CePtN (P4/nmm) | a learned potential, harmonic, on a structure that the potential relaxed and DFT didn't | lowest optical phonon at Γ (negative if imaginary) by a learned potential: 46 cm⁻¹ | highest phonon at Γ without the LO shift by a learned potential: 546 cm⁻¹ | lowest phonon among the waves that double the cell (negative if imaginary) by a learned potential: -31 cm⁻¹ | most imaginary phonon (negative, or 0 if there is none) by a learned potential: -31 cm⁻¹ | top of the phonon spectrum by a learned potential: 670 cm⁻¹
wurtz-stannite Ag2CdGeS4 | r2SCAN, of the electrons alone, at long wavelengths | birefringence: 0.097 | refractive index: 2.516
CrB-type strontium monogermanide | r²SCAN | formation energy: -0.7 eV per atom
cubic Y3MgH8 (#221) | r²SCAN | formation energy: -0.6 eV per atom
tetragonal Li2BeCl4 (#82) | HSE06 | computed least direct gap: 7.58 eV
cubic Sc2ON (#227) | r²SCAN | formation energy: -2.8 eV per atom
monoclinic CuTh2Te6 (#11) | r2SCAN+rVV10 | density: 7.65 g/cm³ | energy above competing phases: -9 meV/atom | cohesive energy: 4.56 eV/atom | states at Fermi level: 0.10 per eV per atom
tetragonal TaMo (#129) | GGA-PBEsol | phonon-limited resistivity at 300 K: 7 μΩ cm
LiAgNb2O6 (R3) | r2SCAN+rVV10 | density: 5.73 g/cm³ | energy above competing phases: 26 meV/atom | cohesive energy: 5.99 eV/atom
cubic Ti3PdO (#221) | r2SCAN+rVV10 | formation energy: -1.4 eV per atom
trigonal In4SiP (#164) | r²SCAN | volume: 25 Å³ per atom
PdInSb (F-43m) | r2SCAN+rVV10 | density: 8.52 g/cm³ | cohesive energy: 3.69 eV/atom | states at Fermi level: 0.315 per eV per atom